Calculated properties

tetragonal lanthanum aluminum oxide LaAlO3 (I4/mcm), pressure: 2 GPa
functional: r2SCAN meta-GGA
remark: doubtful: it includes the strain energy of another functional's geometry
enthalpy relative to the Imma phase: 0.090 meV per atom

SnSi2 (P6/mmm), at 3 GPa
functional: GFN1-xTB (tight binding)
enthalpy relative to the Imma phase: 59.97 meV per atom